Calculated properties

* MgCu₆Ga₆ (space group #71): r2SCAN enthalpy of formation -0.13 eV per atom
* KTb(CO₃)₂ (space group #15): r2SCAN enthalpy of formation -2.33 eV per atom
* Sc₄AuCSb (space group #63): r2SCAN enthalpy of formation -0.86 eV per atom
* KPu2Br6 (space group P-31m): r2SCAN+U enthalpy of formation -2.00 eV per atom
* CPONCl₂ (space group #14): r2SCAN+rVV10 enthalpy of formation -0.67 eV per atom
* FeCu₆Zn₅ (space group #65): r2SCAN enthalpy of formation -0.04 eV per atom
* La₄GeBi₂ (space group #122): r2SCAN+rVV10 enthalpy of formation -1.08 eV per atom
* LaMgRu (space group #189): r2SCAN enthalpy of formation -0.16 eV per atom
* Sr₃Ga₂TaO₉ (space group #164): r2SCAN enthalpy of formation -2.76 eV per atom
* Ti₅In₂Sn (space group #139): r2SCAN enthalpy of formation -0.29 eV per atom
* MnGeO2 (space group P21): r2SCAN+U+rVV10 enthalpy of formation -1.56 eV per atom
* orthorhombic CuGeO₃: r2SCAN+U enthalpy of formation -1.46 eV per atom
* ScHf₂Zn₃ (space group #123): r2SCAN enthalpy of formation -0.28 eV per atom
* YMn₉Si₂ (space group #141): r2SCAN enthalpy of formation -0.24 eV per atom
* La₃Ir₂Ga₄ (space group #12): r2SCAN enthalpy of formation -0.80 eV per atom
* Ba₂InPaO₆ (space group #225): r2SCAN enthalpy of formation -3.14 eV per atom